First-principles data

r²SCAN predicts that N2Ti3Zn2Zr [Pm] has a density of states N(E) averaged over approximately E_F ± 0.4 eV of 0.504 states/eV per atom, a frequency of the highest optical mode at Γ in the computed cell of 589.1 cm^-1 and a mixing energy relative to Ti2ZnN and Zr2ZnN in the R-3m structure of 21.29 meV/atom.
GGA-PBEsol gives MnSi2W5 [P-4m2] a density of states N(E) averaged over approximately E_F ± 0.4 eV of 0.554 states/eV per atom, a shear modulus (VRH average) of 140.6 GPa, a Young's modulus E in the Hill approximation of 363.3 GPa, a frequency of the highest optical mode at Γ in the computed cell of 371.1 cm^-1, a mixing energy relative to Mn3Si and W3Si in the Pm-3n structure of 33.92 meV/atom and a polycrystalline Poisson's ratio ν (Hill average) of 0.292.
PET-MAD-S 1.6 (machine-learned potential) predicts that Ge2Si [P-3m1] (-1.5% (0001) biaxial strain) has a total energy per atom referenced to zero strain of 5.259 meV/atom and an avg. in-plane stress (+ = tension) of -2.646 GPa.
HSE gives CdS2Te3Zn4 [R3m] (biaxially strained by +1.6% in the (10-10) plane, cell otherwise fixed) a calculated E_g of 1.2 eV.
HSE gives hexagonal CdTe a lowest ω_opt(Γ) (< 0 if imaginary) of 30.31 cm^-1.
WC predicts that MgNOSc [P4/mmm] (pressure: 5 GPa) has a cell volume per atom of 10 Å³/atom.
HSE06+D3(BJ) predicts that BiS2Sb3Te4 [Pm] (remark: doubtful: the gap is so narrow that the bands may be inverted) has an electron band mass of 0.08 mₑ.
HSE gives Co2IrTi3 [P4/mmm] a magnetic moment per atom of 0.4 μ_B/atom.
r2SCAN+D4+SOC predicts that InNa3P2 [Ibam] has a direction-averaged hole mass m_h (harmonic mean) of 0.442 mₑ.
GGA-PBEsol predicts that CsAg3Br4 [Pm-3m] has a formation enthalpy of -0.5 eV atom⁻¹.
PBEsol+DMFT gives HfNi2Si2 [I4/mmm] a maximum long-time d-shell magnetic moment in the paramagnetic phase of 0.048 Bohr magnetons, an instantaneous d-shell moment (maximum over sites) of 0.963 Bohr magnetons and a quasiparticle mass enhancement factor m*/m_b of 1.133.
GFN1-xTB (tight binding) predicts that AlIn4P5 [I-4m2] has a bulk modulus B of 69 GPa.
rSCAN gives TiSi2-type Al2Ru (-3% (001) biaxial strain) a cell volume per atom of 13 Å³/atom.
r²SCAN gives SrGa4O7 [C2/c] (remark: without LO-TO splitting) a highest optical phonon frequency at Γ of 829 cm^-1.
HSE gives F8SiSr2 [C2/m] (uniaxial strain ∥ [001]: +2%) a longest center-to-vertex distance in the Si coordination polyhedron of 1.720 Å and a mean transverse strain ε_trans of -0.464 %.
M06-SX gives InNbO4 [I-4m2] a calculated E_g^dir of 4.428 eV.